According to DFT-PBE, a Ge_{Pb}⁰ center (next to 2 Ge and 2 Pb) in GePb2 (I-4m2, no. 119) (30-atom cell) has a mean outward NN displacement Δr around the defect of -0.224 Å and a maximum atomic displacement in the host lattice of 0.232 Å.
At the HSE06@PBE level, a two-dimensional structure of 3R-WS2 (2 layers) (remark: doubtful) shows an E_vac − E_CBM of 3.5 eV.